DFT (r2SCAN) run on orthorhombic Pt₂Pd₂WMo [No. 25] finished: mean separation ⟨d⟩ between palladium and its 12 closest neighbors = 2.773 Å
DFT (PBEsol) run on monoclinic Pt₃Pd₃Co₄Fe₂ [No. 8] finished: mean separation ⟨d⟩ between palladium and its 12 closest neighbors = 2.682 Å, mean separation ⟨d⟩ between platinum and its 12 closest neighbors = 2.680 Å
DFT (r2SCAN) run on monoclinic Pd₃Ag₅Pt₂Nb₂ [No. 8] finished: mean separation ⟨d⟩ between palladium and its 12 closest neighbors = 2.855 Å, mean separation ⟨d⟩ between silver and its 12 closest neighbors = 2.858 Å
DFT (r2SCAN) run on IrNi3Pd2 [Amm2] finished: mean separation ⟨d⟩ between palladium and its 12 closest neighbors = 2.646 Å
DFT (PBEsol) run on orthorhombic Ru₂Pd₆Cr [No. 71] (remark: doubtful) finished: mean separation ⟨d⟩ between palladium and its 12 closest neighbors = 2.707 Å
DFT (r2SCAN) run on monoclinic SnPdAg₄ [No. 5] finished: mean separation ⟨d⟩ between palladium and its 12 closest neighbors = 2.919 Å, mean separation ⟨d⟩ between silver and its 12 closest neighbors = 2.926 Å
DFT (r2SCAN) run on monoclinic SnPd₂Ag₃ [No. 5] finished: mean separation ⟨d⟩ between palladium and its 12 closest neighbors = 2.892 Å, mean separation ⟨d⟩ between silver and its 12 closest neighbors = 2.894 Å
DFT (PBEsol) run on monoclinic NiPd₂Co₆ [No. 12] finished: mean separation ⟨d⟩ between palladium and its 12 closest neighbors = 2.565 Å
DFT (PBEsol) run on monoclinic Pd₃NiY₄As₄ [No. 6] finished: mean separation ⟨d⟩ between palladium and its 12 closest neighbors = 2.946 Å, mean separation ⟨d⟩ between nickel and its 12 closest neighbors = 2.907 Å